First-principles data

Within HSE12s+SOC, Hf3Si2 (hafnium silicide) (P4/mbm) (+1% (001) biaxial strain, out-of-plane dimension fixed) is found to have a N(E) within ~0.2 eV of E_F of 0.526 states/eV per atom.
Within AM05, intermetallic Ti2NbSn (Ama2) is found to have a N(E) within ~0.2 eV of E_F of 1.605 states/eV per atom.
Within r2SCAN+SOC, intermetallic HfTiRuZn (I4/mmm) is found to have a N(E) within ~0.2 eV of E_F of 0.333 states/eV per atom.
intermetallic Ti2RuNiAl2 (P-6m2) was studied in HISS, where its N(E) within ~0.2 eV of E_F equals 0.425 states/eV per atom.
Within r²SCAN, Sc3GeS2 (P-3m1) is found to have a N(E) within ~0.2 eV of E_F of 0.350 states/eV per atom, an intraband plasma frequency ω_p (isotropic average) of 3.666 eV, an ab-plane unscreened plasma frequency of 3.887 eV, a Drude plasma energy ħω_p along the c axis of 3.176 eV, a direction-averaged ρλ of 20.26 10⁻¹⁶ Ω m² and a resistivity–mean free path product in the basal plane of 18.12 10⁻¹⁶ Ω m².
Within PBEsol, In2Cu2IrPdZr2 (P-4m2) is found to have a N(E) within ~0.2 eV of E_F of 0.547 states/eV per atom, a VRH shear modulus G of 39.85 GPa, a modulus of elasticity (Hill average) of 110.2 GPa, a C11 of 236.8 GPa, a C12 of 86.93 GPa and a C13 of 143.9 GPa.
Within HSE12, Nb4CN3 (P2/m) is found to have a N(E) within ~0.2 eV of E_F of 0.253 states/eV per atom.
Ti2Se (P63/mmc) (-3.6% biaxial strain in the (0001) plane) was studied in LDA, where its N(E) within ~0.2 eV of E_F equals 0.497 states/eV per atom, its E(ε) − E(0) equals 29.92 meV atom⁻¹ and its mean in-plane stress (negative in compression) equals -8.699 GPa.
intermetallic In2PdNi (P4/mmm) (shear strain of +2.25% between the [001] and [100] directions) was studied in PBEsol, where its N(E) within ~0.2 eV of E_F equals 0.401 states/eV per atom, its Fermi velocity averaged over the Fermi surface equals 7.844 10⁵ m/s, its E(ε) − E(0) equals 1.536 meV atom⁻¹ and its τ_shear equals 1.385 GPa.
Within LDA, Zr3SeTe5 (P3m1) (+1.6% (0001) biaxial strain, out-of-plane dimension fixed) is found to have a N(E) within ~0.2 eV of E_F of 0.276 states/eV per atom.
Within SG4, intermetallic Zn5Cu4 (I4/mmm) is found to have a N(E) within ~0.2 eV of E_F of 0.215 states/eV per atom.
Within MS2, CrB-type yttrium monosilicide (under uniaxial strain of -1.5% in the [010] direction) is found to have a N(E) within ~0.2 eV of E_F of 0.498 states/eV per atom and a Fermi velocity averaged over the Fermi surface of 4.600 10⁵ m/s.
Within r2SCAN+SOC, CuAu2AsSe4 (I-42m) is found to have a N(E) within ~0.2 eV of E_F of 0.467 states/eV per atom.
Within r2SCAN+D4, intermetallic Sr3MgIn2 (P4/mmm) is found to have a N(E) within ~0.2 eV of E_F of 0.601 states/eV per atom.
Within PBEsol, Sr2PtAl (R3m) (+1% uniaxial strain along [11-20]) is found to have a N(E) within ~0.2 eV of E_F of 0.822 states/eV per atom, a Fermi velocity averaged over the Fermi surface of 4.100 10⁵ m/s, an E(ε) − E(0) of 0.187 meV atom⁻¹ and a longitudinal stress in uniaxial tension (+) or compression (−) of 0.206 GPa.
W2CSi (Pmm2) was studied in PBEsol, where its N(E) within ~0.2 eV of E_F equals 0.495 states/eV per atom, its Fermi velocity averaged over the Fermi surface equals 3.428 10⁵ m/s, its VRH shear modulus G equals 96.36 GPa, its modulus of elasticity (Hill average) equals 257.4 GPa, its intraband plasma frequency ω_p (isotropic average) equals 3.830 eV and its direction-averaged ρλ equals 14.11 10⁻¹⁶ Ω m².